Formula  Symmetry  Theory  Remark  Mean carrier speed at the Fermi energy [10⁵ m/s]
Ti3Ge  Pm-3m  r²SCAN  doubtful  2.322